orthorhombic Ni2Si (-2.25% (100) biaxial strain) was studied in DFT-LDA, where its electronic DOS in a window of about ±0.4 eV centered on the Fermi energy equals 0.366 states/eV per atom.
Within r²SCAN+D3(BJ), trigonal tantalum platinum selenide (TaPtSe4) (space group P-3m1, No. 164) (P-3m1 ordering, 0% unlike pairs) is found to have an electronic DOS in a window of about ±0.4 eV centered on the Fermi energy of 0.295 states/eV per atom.
Within DFT-LDA, orthorhombic U-Mn compound UMn2 (space group Cmcm, No. 63) is found to have an electronic DOS in a window of about ±0.4 eV centered on the Fermi energy of 1.564 states/eV per atom.
orthorhombic lutetium cobalt nickel silicide (Lu2Co3NiSi4) (space group Ibam, No. 72) (Ibam ordering, 50% unlike pairs) was studied in HISS, where its electronic DOS in a window of about ±0.4 eV centered on the Fermi energy equals 0.306 states/eV per atom.
orthorhombic nickel nitride (Ni2N) (space group Pbcn, No. 60) was studied in optB88-vdW, where its electronic DOS in a window of about ±0.4 eV centered on the Fermi energy equals 0.911 states/eV per atom.
MnN (space group I4/mmm) (-1% biaxial strain in the (001) plane) was studied in r2SCAN meta-GGA, where its electronic DOS in a window of about ±0.4 eV centered on the Fermi energy equals 0.302 states/eV per atom, its largest local magnetic moment (spin contribution) equals 3.418 Bohr magnetons, its m_L (most magnetic element) equals -0.006 Bohr magnetons, its E_strain equals 2.416 meV per atom and its mean in-plane stress (negative in compression) equals -4.526 GPa. When unstrained MnN (θ, tetragonally distorted rocksalt, I4/mmm) is measured, the ordered moment is 3.3 μB (for Mn, 298 K, neutron powder diffraction).
trigonal tin vanadium molybdenum telluride (Sn2VMo2Te10) (space group P-3m1, No. 164) was studied in DFT-LDA, where its electronic DOS in a window of about ±0.4 eV centered on the Fermi energy equals 0.882 states/eV per atom, its spin polarization ratio near the Fermi energy equals 16.57 % and its largest local magnetic moment (spin contribution) equals 1.692 Bohr magnetons.
Within DFT (PBEsol), orthorhombic lanthanum bismuth telluride (La2BiTe) (space group Pmmm, No. 47) is found to have an electronic DOS in a window of about ±0.4 eV centered on the Fermi energy of 0.524 states/eV per atom and a ΔE relative to the I41/amd configuration of -0.005 meV per atom.
Within rSCAN, hexagonal tungsten vanadium sulfide (W3VS8) (space group P-6m2, No. 187) is found to have an electronic DOS in a window of about ±0.4 eV centered on the Fermi energy of 0.100 states/eV per atom, a spin polarization ratio near the Fermi energy of -51.55 % and a largest local magnetic moment (spin contribution) of 0.926 Bohr magnetons.
In2B4PSb5 (space group P3m1) was studied in r²SCAN+rVV10, where its electronic DOS in a window of about ±0.4 eV centered on the Fermi energy equals 0.311 states/eV per atom.
monoclinic Co-Pd-Pt-Ni compound Co2PdPtNi8 (space group C2/m, No. 12) was studied in r2SCAN meta-GGA, where its electronic DOS in a window of about ±0.4 eV centered on the Fermi energy equals 1.027 states/eV per atom, its spin polarization ratio near the Fermi energy equals -72.83 % and its largest local magnetic moment (spin contribution) equals 2.064 Bohr magnetons.
trigonal hafnium vanadium tin sulfide (HfVSn2S8) (space group P3m1, No. 156) (-0.5% (0001) biaxial strain) was studied in rev-vdW-DF2, where its electronic DOS in a window of about ±0.4 eV centered on the Fermi energy equals 0.251 states/eV per atom, its spin polarization ratio near the Fermi energy equals 73.42 %, its largest local magnetic moment (spin contribution) equals 1.142 Bohr magnetons, its E_strain equals 0.490 meV per atom and its mean in-plane stress (negative in compression) equals -0.751 GPa.